DFT results

Calculations on a Ta atom (bonded to 5 Cl, and to O of the surface) of intact adsorbed TaCl5 on trimethylsilylated α-cristobalite SiO2(101) (2.4 OSiMe3/nm², 2.4 OH/nm²) (surface coverage 0.61 nm⁻²) with PBEsol ΔSCF on r²SCAN+rVV10 geometries (remark: not checked against measurements; one of several forms of this termination; less sure, as electrons probably drifted into a level that the hole pulls down; less sure for a transition metal in a compound) yield a XPS chemical shift of Ta 4f7/2 vs. Ta bonded to 5 Cl in TaCl5(g) of -1.75 eV.
Calculations on an O atom (bonded to 2 In and 1 Ga; 3.17 Å from the defect) at an O vacancy holding one H (charge +1; as H on metal; the missing O was bonded to 2 In and 2 Zn; nearest metals In at 1.9 Å, In at 2.4 Å, Zn at 2.8 Å, Zn at 2.8 Å and Zn at 3.0 Å) in a-InGaZnO4 (cooling rate 270 K/ps) with LAK on r²SCAN geometries (remark: such values missed their lab check; a learned potential made the glass) yield a C_Q(¹⁷O) of 5.43 MHz.
Calculations on the reaction Mg(HCOO)2* → Mg vacancy + Mg(HCOO)2(g) at a top Mg atom (originally bonded to 5 F) on MgF2(110) (1.58 nm² cell) with HSE06-D3(BJ)//r²SCAN+rVV10 (remark: not checked against measurements; a state may be metastable) yield an energy to desorb the etch product of 5.21 eV.
With DFT-r2SCAN, we obtain for a-Ga2O3 with interstitial H (total charge 0, r(Ga–H) = 1.75 Å, r(H···O) = 2.03 Å to the nearest O) (remark: a learned potential made the glass) a Bader net charge on hydrogen of -0.13 e.
With r²SCAN+rVV10, we obtain for OH adsorbed on amorphous HfO2 with 6.7 OH per nm² (coverage 0.84 per nm², intact) (remark: one small patch, and a learned potential made the glass) a shortest O_ads–Hf_surf bond distance of 2.22 angstrom and a maximum adsorption-induced O–H bond length change of -0.011 angstrom.
Calculations on initially clean Pt(111) after adsorption of 11.2 Cl atoms per nm² (periodic surface cell, 0.80 nm² in area) with r²SCAN+rVV10 (remark: a rebuilt layer, which a real surface needn't reach; r2SCAN+rVV10's magnetism here may be an artefact) yield a Q_Bader (mean) of added Cl bound to 2 Pt of -0.25 e and an average Cl–Pt bond length of added Cl bonded to 2 Pt of 2.352 angstrom.
Calculations on the elementary step CNH* + * → CN* + H* on Mo(110) with harmonic transition-state theory on RPBE//rev-vdW-DF2 yield a 200 °C forward rate constant, log10(k/s⁻¹) of 5.6, a 300 °C forward rate constant, log10(k/s⁻¹) of 6.9, a 400 °C forward rate constant, log10(k/s⁻¹) of 7.9 and a log10 of the site-normalized backward rate constant in s⁻¹ at unit coverages, 300 °C of -0.3.
With transition-state theory with Eckart tunneling on PW6B95-D3(BJ)//ωB97X-D3(BJ), we obtain for the gas-phase protolysis RuCp2 + HCOOH → Ru(HCOO)Cp + CpH (remark: the same calculation in ωB97M-V missed its lab check on rates) a log₁₀ of the second-order rate constant (cm³ molecule⁻¹ s⁻¹) in the infinite-pressure limit at 100 °C of -39.5, a log₁₀ of the second-order rate constant (cm³ molecule⁻¹ s⁻¹) in the infinite-pressure limit at 200 °C of -34.0, a log₁₀ of the second-order rate constant (cm³ molecule⁻¹ s⁻¹) in the infinite-pressure limit at 300 °C of -30.3 and a log₁₀ of the second-order rate constant (cm³ molecule⁻¹ s⁻¹) in the infinite-pressure limit at 400 °C of -27.8.